First-principles data

Calculations on B on Si's site at the Frank partial of interstitial type in silicon (Fd-3m) (Burgers vector 1/3⟨111⟩, line along ⟨110⟩, fault plane (111), core structure: 5/7 ring, with every atom fourfold, one defect per 15.4 Å of line) with HSE06 on r2SCAN geometries (remark: the same calculation in r2SCAN missed its lab check) yield a binding energy to the dislocation (positive if they attract, Fermi level 0.19 eV above the valence band) of 0.71 eV and a binding energy to the dislocation (positive if they attract, Fermi level 0.8 eV above the valence band) of 0.71 eV.